Calculations on wurtzite AlN with Yb on 8.33% of the cation sites (stress-free, one quasi-random Al44Yb4N48 cell) with HSE06 on r²SCAN+rVV10 geometries (remark: this method missed its lab check; 4f levels left out) yield a calculated band gap E_g (counting any defect levels) of 5.13 eV.